Simulation summary

Formula; Space group; Case; Theory; Remark; Result
neutral H atom interacting with a neutral Xe atom in vacuum; -; lowest electronic state found, head-on collision, by centre-of-mass energy; scalar-relativistic r2SCAN; not checked against measurements; "r_min at 1 eV 1.783 angstrom; r_min at 3 eV 1.449 angstrom; r_min at 10 eV 1.113 angstrom; r_min at 30 eV 0.839 angstrom; r_min at 100 eV 0.568 angstrom; r_min at 300 eV 0.3684 angstrom"
hydroxylated monoclinic ZrO2(-111), with 4.5 bridging OH per nm²; -; "bis(ethylcyclopentadienyl)ruthenium adsorbed on a full inhibitor layer of acetic acid (bound by AcOH + OH* → C2H3O2* + H2O; 4.5 per nm²), 1.33 nm² cell"; rev-vdW-DF2//r2SCAN+rVV10; not checked against measurements; non-dissociative adsorption energy (negative if bound) -0.82 eV
IrH(PF3)4* dissociation to Ir(PF3)4* + H* at the (111) surface of iridium; -; -; rev-vdW-DF2; "this method missed its lab check; no saddle, as the path falls straight to the products; further bonds break past the saddle"; "energy barrier of the proposed pathway from the adsorbed reactant 0.11 eV; highest energy on the proposed pathway, relative to the vapor-phase reactant -0.54 eV"
an isolated pair of neutral Rh and Pd atoms; -; lowest electronic state found, head-on collision, by centre-of-mass energy; scalar-relativistic ωB97M-V; not checked against measurements; "r_min at 1000 eV 0.696 angstrom; r_min at 3000 eV 0.498 angstrom"
gaseous IrH2F2; -; name: difluorodihydridoiridium; ωB97X-D3(BJ); -; "charge on the Ir atom from Hirshfeld population analysis (HPA) 0.45 e; Hirshfeld partial charge on each hydrogen atom 0.04 e; Hirshfeld partial charge on each fluorine atom -0.27 e; Hirshfeld spin on Ir 0.77; Hirshfeld spin population per H atom -0.01; Hirshfeld spin population per F atom 0.12"
the reaction CH3CH(CH2)NC(CH3)NCH(CH3)CH3* → CH3CH(CH3)NC(CH3)NC(CH2)CH3* + H* on Co/Si-terminated CoSi(100); -; -; harmonic transition-state theory on r2SCAN+rVV10//rev-vdW-DF2; "the same calculation in rev-vdW-DF2 missed its lab check on barriers; the barrier may be too low, as DFT didn't follow the whole path; the slab's lower magnetic state isn't used"; "log10 k_fwd (s⁻¹) at 200 °C 5.7; log10 k_fwd (s⁻¹) at 300 °C 7.0; log10 k_fwd (s⁻¹) at 400 °C 7.9; log10 of the reverse rate constant in s⁻¹ at 300 °C, per site at unit coverages 5.1"
gaseous ZrF3Cl⁺; -; doublet, cation of: chlorotrifluorozirconium; ωB97X-D3(BJ); -; "zero-point energy 0.188 eV; lowest vibrational frequency in the harmonic approximation 46 1/cm; highest ν_harm 751 1/cm"
Co single atom + V_Se(top) + V_Se(bottom), nearest pair, in free-standing 1T-PtSe2 monolayer; -; -; HSE06+rVV10 on r2SCAN+rVV10 geometries; the same calculation in r2SCAN+rVV10 missed its lab check; "binding energy at the most stable site, relative to the free atom (positive = bound) 3.95 eV; relative energy of the permeation transition state (reference: isolated atom) -3.21 eV; ΔE at the most stable site, relative to an adatom on the defect-free sheet -2.29 eV; energy of the penetration transition state referenced to the adatom on the pristine sheet -1.55 eV"
one Mn atom on free-standing monolayer 1H-MoSe2 with two Se vacancies, one in each face and as close as they can be; -; -; HSE06+rVV10 on r2SCAN+rVV10 geometries; "the same calculation in r2SCAN+rVV10 missed its lab check; the top is a crossing of two electronic states"; "relative energy of the permeation transition state (reference: isolated atom) -0.43 eV; energy of the penetration transition state referenced to the adatom on the pristine sheet 0.24 eV"
amorphous In-Ga-Zn oxide (In:Ga:Zn = 2:1:2); -; metal atom (of those within 4 Å) whose 1s level changes most at interstitial H (charge +1); r2SCAN ΔSCF; "not checked against measurements; a learned potential made the glass; without the cell's charged background, about 0.2 eV higher per unit of positive charge; some sites include a lasting rearrangement of the glass"; "In 3d ⟨ΔE_b⟩ over 6 In sites (zero at the mean In binding energy of the film without defects) 0.24 eV; In 3d BE shift vs. the defect-free film's In mean (lowest of 6 In sites) -0.09 eV; highest indium 3d binding-energy shift among the 6 sites occupied by indium, with that element's mean in the defect-free film taken as zero 0.43 eV; avg. ΔBE(In 3d) (3 sites bonded to 5 O, vs. mean In BE of the defect-free film) 0.35 eV; avg. ΔBE(In 3d) (3 sites bonded to 6 O, vs. mean In BE of the defect-free film) 0.12 eV"
chlorine-passivated silicon (001) 2×1 surface at +1.5% strain parallel to the surface; -; "reaction GeH4(g) + Cl* → H* + GeH3Cl(g) (exchange with a surface group; the two bonds swap partners) at a surface Si atom, 2.44 nm² cell"; HSE06-D3(BJ)//r2SCAN+rVV10; not checked against measurements; "energy of adsorption before reaction, with negative values for bound states -0.18 eV; reaction energy after desorption of the gaseous product, relative to the separated reactants 0.28 eV; pre-desorption reaction energy, from separated reactants to adsorbed products 0.10 eV; E_des (product) 0.19 eV"
SiMe3Cl adsorbed on bare β-Si3N4(0001); -; coverage 0.67 per nm², reacted: split into SiC3H8 (on N and Si), H (on N) and Cl (on Si), 1 Si-Cl and 1 C-H bonds opened; rev-vdW-DF2//r2SCAN+rVV10; "not checked against measurements; the surface is metastable, as it has a lower form; other products may be lower"; energy change on reactive adsorption of the gas-phase molecule (negative if exothermic) -4.33 eV
ordinary bond between two C atoms close to where SiO2 meets the polar faces of 4H-SiC (interface model 4); -; 1.1 Å into the 4H-SiC from interface 1, the Si face, (0001), of 4H-SiC against SiO2, total charge 0, reaction: C-C + HCl → C-Cl + H-C; RPBE + transition-state theory with a kT/h prefactor; "one path at one site in one model; not checked against measurements"; "log10 of the ZPE-corrected forward rate constant in s⁻¹ at 125 °C -43.7; log10 of the ZPE-corrected forward rate constant in s⁻¹ at 400 °C -20.4"
indium gallium zinc oxide (InGaZnO4); P2/m; W_In-V_Zn associate, Ga and Zn ordered in rows, charge +1, on the In site with 6 O at 2.17 to 2.23 Å; DFT-r2SCAN; such values missed their lab check; "initial-state O 1s core-level binding energy shift relative to the pristine crystal for an atom 3.1 Å from the defect center (higher value of 2 inequivalent site types at that distance) -0.66 eV; O 1s initial-state CLS (binding-energy scale, perfect-crystal reference) of one atom at a distance of 3.2 Å from the defect centre 0.41 eV; O 1s initial-state CLS (binding-energy scale, perfect-crystal reference) of one atom at a distance of 3.6 Å from the defect centre 0.77 eV; O 1s initial-state CLS (binding-energy scale, perfect-crystal reference) of one atom at a distance of 3.7 Å from the defect centre -0.15 eV; O 1s initial-state CLS (binding-energy scale, perfect-crystal reference) of one atom at a distance of 4.1 Å from the defect centre 0.88 eV; O 1s initial-state CLS (binding-energy scale, perfect-crystal reference) of one atom at a distance of 4.2 Å from the defect centre 0.78 eV"
Si adatom layer on Si-terminated TaSi2(10-12); -; 1.53 nm² cell; rev-vdW-DF2; "not checked against measurements; the surface itself rearranges; at best metastable in rev-vdW-DF2"; E_f per adsorbate at 15.7 nm⁻² (average, referenced to SiH4(g) and H2(g)) -0.11 eV
one Ag adatom on unsupported graphene with one missing C atom, under 4% biaxial tension; -; -; rev-vdW-DF2 on r2SCAN+rVV10 geometries; the same calculation in r2SCAN+rVV10 missed its lab check; "binding energy at the most stable site, relative to the free atom (positive = bound) 2.68 eV; relative energy of the permeation transition state (reference: isolated atom) -1.05 eV; ΔE at the most stable site, relative to an adatom on the defect-free sheet -2.50 eV; energy of the penetration transition state referenced to the adatom on the pristine sheet -0.87 eV"